Calculated properties

transition-state theory on r2SCAN+rVV10 run on organosilicate glass (SiCOH) with 25% of its bridges as Si-CH₂-Si (Si₃₂C₁₆O₄₈H₃₂ model), reaction Si-C + H2S → Si-SH + H-C of one molecule with one Si-C bond, for one 1.85 Å Si–C bond selected for low transition-state energy, attacked Si coordinated by 2 O and 2 C, leaving C by 2 H and 2 Si, at 106°, 111° and 114° to the breaking bond (remark: not checked against measurements; the glass is a bond-switching model; no tunnelling or back reaction) finished: pre-exponential factor including the ZPE term at 900 °C (log10 of the value in s⁻¹) = 12.1
transition-state theory on r2SCAN+rVV10 run on non-crystalline Hf₂Si₂O₅N₂, reaction Hf-N + H2 → Hf-H + H-N of one molecule with one Hf-N bond, scissile bond 2.01 Å, one site picked for a low-lying TS, Hf reaction center bound to 3 O and 2 N, departing N bound to 4 Hf at 96°, 103° and 151° from the scissile bond (remark: not checked against measurements; a learned potential made the glass; the attacked bond doesn't fully break; no tunnelling or back reaction) finished: pre-exponential factor including the ZPE term at 25 °C (log10 of the value in s⁻¹) = 13.3, pre-exponential factor including the ZPE term at 400 °C (log10 of the value in s⁻¹) = 12.8, pre-exponential factor including the ZPE term at 900 °C (log10 of the value in s⁻¹) = 12.5
transition-state theory on r2SCAN+rVV10 run on porous OSG low-k dielectric (SiCOH) with Si:CH3 = 3:2 (represented by Si₂₇C₁₈O₄₅H₅₄), reaction Si-O + CH3OH → Si-OCH3 + H-O of one molecule with one Si-O bond, one site selected for low final-state energy, d(Si–O) = 1.63 Å, ∠Si–O–Si = 138°, attacked Si with 3 O and 1 C neighbors, leaving O with 2 Si (remark: not checked against measurements; the glass is a bond-switching model; the highest of 2 saddles; a higher saddle may lie on the way; no tunnelling or back reaction) finished: pre-exponential factor including the ZPE term at 900 °C (log10 of the value in s⁻¹) = 11.4
transition-state theory on r2SCAN+rVV10 run on borosilicate glass (BSG) with 4 B atoms per 15 Si atoms (Si₃₀B₈O₇₂ cell), reaction Si-O + H2 → Si-H + H-O of one molecule with one Si-O bond, at one 1.63 Å bond picked for a low transition state and for a low product, with the attacked Si bonded to 4 O, and the leaving O to 1 B and 1 Si at an angle of 137° to the bond (remark: not checked against measurements; the glass is a bond-switching model; no tunnelling or back reaction) finished: pre-exponential factor including the ZPE term at 25 °C (log10 of the value in s⁻¹) = 12.3, common logarithm of the rate constant in s⁻¹ at T = 400 °C, given a molecule neighboring the bond = -3.2, log10 of the number of reactions per bond per second at 400 °C when equilibrated with the gas at 1 bar = -9.5, pre-exponential factor including the ZPE term at 400 °C (log10 of the value in s⁻¹) = 12.0, common logarithm of the rate constant in s⁻¹ at T = 900 °C, given a molecule neighboring the bond = 3.1, log10 of the number of reactions per bond per second at 900 °C when equilibrated with the gas at 1 bar = -2.6
transition-state theory on r2SCAN+rVV10 run on non-crystalline InGaZnO₄, reaction Ga-O + CH3OH → Ga-OCH3 + H-O of one molecule with one Ga-O bond, one site chosen for a low-lying TS, bond length 1.91 Å, attacked Ga neighbors: 5 O, leaving O neighbors: 2 Ga + 1 In, angles to the bond: 104°, 105° (remark: not checked against measurements; a learned potential made the glass; other bonds change too; includes the molecule's move from another atom, where it may react more easily; rough, as the saddle's unstable mode wasn't resolved; no tunnelling or back reaction) finished: pre-exponential factor including the ZPE term at 25 °C (log10 of the value in s⁻¹) = 14.0, pre-exponential factor including the ZPE term at 400 °C (log10 of the value in s⁻¹) = 13.3, pre-exponential factor including the ZPE term at 900 °C (log10 of the value in s⁻¹) = 13.1
transition-state theory on r2SCAN+rVV10 run on amorphous Si2N2O, reaction Si-N + CH3OH → Si-OCH3 + H-N of one molecule with one Si-N bond, at one 1.73 Å bond picked for a low transition state, with the attacked Si bonded to 1 O and 3 N, and the leaving N to 3 Si at angles of 93° and 156° to the bond (remark: not checked against measurements; a learned potential made the glass; other bonds change too; includes the molecule's move from another atom, where it may react more easily; the attacked bond doesn't fully break; a higher saddle may lie on the way; no tunnelling or back reaction) finished: pre-exponential factor including the ZPE term at 25 °C (log10 of the value in s⁻¹) = 14.8, common logarithm of the rate constant in s⁻¹ at T = 400 °C, given a molecule neighboring the bond = 6.1, pre-exponential factor including the ZPE term at 400 °C (log10 of the value in s⁻¹) = 13.8, common logarithm of the rate constant in s⁻¹ at T = 900 °C, given a molecule neighboring the bond = 9.1, pre-exponential factor including the ZPE term at 900 °C (log10 of the value in s⁻¹) = 13.6